| crystal | system | functional | remark | net Bader charge of the adsorbate [e] | change in vacuum level on adsorption [eV] |
|---|---|---|---|---|---|
| hydroxylated α-Al2O3(0001) (15.3 bridging OH per nm²) with adsorbed HI | molecularly adsorbed at 0.73 per nm² | r2SCAN+rVV10 | at best metastable, as a reacted form is lower in r2SCAN+rVV10 | -0.01 | 0.06 |
| HfCp2Cl2 adsorbed on diamond(100)-(2×1), with one H on each dimer atom | coverage 0.99 per nm², intact | r2SCAN+rVV10 | - | -0.01 | 0.34 |